Formula & Symmetry & System & Functional & Remark & Specific surface energy [J m-2] \\
\hline
HfO$_2$ & No. 137 & (100) surface, slab thickness = 7.2 Å & optB88-vdW & doubtful: it includes the strain energy of another functional's geometry & 1.35 \\
CaZn$_3$Se$_4$ & No. 38 & (010) surface, slab thickness = 5.1 Å & PET-OMAD-S (machine-learned potential) & - & 1.11 \\
Cd$_2$PI & No. 160 & (11-20) surface, slab thickness = 8.7 Å & r2SCAN & doubtful: it includes the strain energy of another functional's geometry & 0.27 \\
Cd3SeTe2 & I-4m2 & (100) surface, 6.7 Å film & MACE-MPA-0 (machine-learned potential) & - & 0.20 \\
Ga$_2$AlAs$_3$ & No. 156 & (11-20) surface, slab thickness = 6.1 Å & SCAN & doubtful: it includes the strain energy of another functional's geometry & 0.81 \\
Cu3Al & Pmmn & (100) surface, 6.3 Å film & r2SCAN & - & 1.50 \\
NaBaP & No. 189 & (10-10) surface, slab thickness = 20.4 Å & MACE-MPA-0 (machine-learned potential) & - & 0.57 \\
Ni6AuCu2Sn3 & P-3m1 & (10-10) surface, 7.3 Å film & MACE-MPA-0 (machine-learned potential) & - & 1.19 \\
MgZrN2 & R-3m & (11-20) surface, 6.4 Å film & PBEsol & doubtful: it includes the strain energy of another functional's geometry & 2.56 \\
In$_2$GaSb$_3$ & No. 156 & (11-20) surface, slab thickness = 9.0 Å & AM05 & - & 0.40 \\
ordered Ta$_{0.5}$Nb$_{0.5}$C & No. 166 & (11-20) surface, slab thickness = 6.3 Å & PBEsol & - & 3.54 \\
YTaO$_4$ & No. 4 & (100) surface, slab thickness = 15.3 Å & MACE-MPA-0 (machine-learned potential) & - & 0.94 \\
Fe$_2$SiP & No. 26 & (010) surface, slab thickness = 5.9 Å & PET-MAD-S 1.6 (machine-learned potential) & - & 3.58 \\
Ni2Cu5 & C2/m & (100) surface, 8.2 Å film & vdW-DF-C09 & - & 2.64 \\
HFeSe$_2$ & No. 58 & (010) surface, slab thickness = 8.9 Å & LDA & doubtful: it includes the strain energy of another functional's geometry & 0.86 \\
argutite (GeO$_2$) & - & (001) surface, slab thickness = 5.8 Å & PBEsol & doubtful & 1.48 \\